{"compound": "rhombohedral C3 Ce2 Fe17", "space_group": "R-3m", "method": "DFT-r2SCAN", "electronic DOS at the Fermi energy [per eV per atom]": 0.63}
{"compound": "hexagonal Pd6 Sb3 Sr2", "space_group": "P-62m", "method": "DFT-r2SCAN", "electronic DOS at the Fermi energy [per eV per atom]": 0.23}
{"compound": "tetragonal Cu4 In1", "space_group": "I4/m", "method": "DFT-r2SCAN", "electronic DOS at the Fermi energy [per eV per atom]": 0.29}
{"compound": "hexagonal C2 Cr1 Sc1", "space_group": "P6_3/mmc", "method": "DFT-r2SCAN", "electronic DOS at the Fermi energy [per eV per atom]": 0.37}